Q: What does r²SCAN give for an O atom (bonded to 2 In, 1 Ga and 1 Zn; to 2 In and 1 Ga without the defect; 3.23 Å from the defect) at an O vacancy (charge +2; the missing O was bonded to 2 In and 1 Ga; nearest metals In at 2.0 Å, Ga at 2.1 Å, Ga at 2.5 Å, In at 2.7 Å and Ga at 3.3 Å) in a-InGaZnO₄ (cooling rate 3 K/ps) (remark: not checked against measurements; a learned potential made the glass; without the cell's charged background, about 0.2 eV higher per unit of positive charge; with the core hole its sign may differ)?
A: The initial-state O 1s core-level shift (CLS) from the mean O binding energy in the defect-free film is -0.06 eV and the change in the atom's initial-state O 1s binding energy on introducing the defect is 0.16 eV.

Q: What does r²SCAN give for an O atom (bonded to 2 Ga and 1 Zn; 3.00 Å from the defect) at an O vacancy (charge 0; the missing O was bonded to 2 Ga and 2 Zn; nearest metals Zn at 1.6 Å, Zn at 1.6 Å, Ga at 1.9 Å, Ga at 2.5 Å and Ga at 3.5 Å) in a-GaZnO (Ga:Zn = 2:1) (remark: not checked against measurements; a learned potential made the glass; with the core hole its sign may differ)?
A: The initial-state O 1s core-level shift (CLS) from the mean O binding energy in the defect-free film is 0.06 eV and the change in the atom's initial-state O 1s binding energy on introducing the defect is -0.02 eV.